First-principles data

sodium hydroxide (P212121); PBE; density 1.87 g/cm³; cohesion energy 3.46 eV/atom; vs measured: NaOH (Cmcm): density = 2.03 g/cm³, cohesive energy = 999.75 kJ/mol (enthalpy of atomisation at 298 K)
cesium nitrite (Amm2); r2SCAN+rVV10; density 3.79 g/cm³; energy above the lowest-energy combination of other phases 13 meV/atom; cohesion energy 3.86 eV/atom; vs measured: CsNO2 (cubic, Pm-3m): density = 3.5 g/cm³
BaAuP (P-6m2); r2SCAN; density 7.84 g/cm³; cohesion energy 3.98 eV/atom; total DOS at the Fermi energy 0.08 per eV per atom
rubidium aluminum chromium oxide (Rb2AlCrO4) (C2); PBE; density 3.95 g/cm³; energy above the lowest-energy combination of other phases 143 meV/atom; cohesion energy 4.70 eV/atom